Simulation summary

formula	symmetry	system	functional	shear modulus [GPa]	Young's modulus [GPa]
Ni2VAl	Fm-3m	-	r²SCAN	64.5	175
Hf2Ta3C3N2	I4/mmm, #139	-	r²SCAN	200	491
SrSnN2	R-3m, #166	-	r2SCAN+rVV10	83	209
EuZrNbB6	P6mm, #183	-	r²SCAN	201.8	458
lead(IV) oxide	Pnma, #62	-	r2SCAN+rVV10	34.8	85.6
ThCu2Ge2	I4/mmm, #139	-	r²SCAN	51.7	136
spinel AgIn5S8	-	-	r²SCAN	22	61
Nb3Ni	Pm-3n, #223	-	r²SCAN	84	219
Ce2PtIn8	P4/mmm, #123	-	r²SCAN	38.1	96
TaOs2B6	Cmcm, #63	no spin	r²SCAN	249	593
IrAsTe	Pca21, #29	-	r²SCAN	101	248
Hf3Ge2	P4/mbm, #127	-	r²SCAN	93	229